{"compound": "Zr4C2SbP", "space_group": "P-6m2", "method": "PET-OMat-S (machine-learned potential)", "E_form [eV per atom]": -0.99}
{"compound": "Mg2Zn3STe4", "space_group": "R3m", "method": "DFT-PBEsol", "E_form [eV per atom]": -0.66}
{"compound": "ZrGe", "space_group": "P63/mmc", "method": "TM", "E_form [eV per atom]": -0.86}
{"compound": "MgAg3", "space_group": "P63/mmc", "method": "LAK", "remark": "doubtful: it includes the strain energy of another functional's geometry", "E_form [eV per atom]": 0.00}
{"compound": "Cd2HgZnTe4", "space_group": "P3m1", "method": "r2SCAN+D3(BJ)", "remark": "doubtful: it includes the strain energy of another functional's geometry", "E_form [eV per atom]": -0.42}
{"compound": "MgZnInSn", "space_group": "P3m1", "method": "DFT (LDA)", "E_form [eV per atom]": 0.03}
{"compound": "KNaMg2P2", "space_group": "P4mm", "method": "DFT (r2SCAN)", "E_form [eV per atom]": -0.77}
{"compound": "L12 Au3Ni", "space_group": "Pm-3m", "method": "MACE-MPA-0 (machine-learned potential)", "E_form [eV per atom]": 0.10}
{"compound": "InSiO3", "space_group": "P-31m", "method": "hybrid DFT (HSE06)", "E_form [eV per atom]": -1.99}
{"compound": "RbTlGeCl5Br", "space_group": "Imm2", "method": "DFT-PBEsol", "E_form [eV per atom]": -1.19}
{"compound": "AgAsO3", "space_group": "C2/m", "method": "DFT (r2SCAN)", "E_form [eV per atom]": -0.98}
{"compound": "SrZn2GaSi", "space_group": "I4mm", "method": "r2SCAN+D4", "E_form [eV per atom]": -0.40}
{"compound": "CsCdAs", "space_group": "P4/nmm", "method": "DFT (r2SCAN)", "E_form [eV per atom]": -0.55}
{"compound": "Sc2AgCu", "space_group": "Cmcm", "method": "DFT-PBEsol", "E_form [eV per atom]": -0.27}
{"compound": "MgZn2O3", "space_group": "Cc", "method": "MACE-MPA-0+D3(BJ) (machine-learned potential)", "E_form [eV per atom]": -2.00}
{"compound": "BaRuFeSe6", "space_group": "P312", "method": "DFT-PBEsol", "E_form [eV per atom]": -0.51}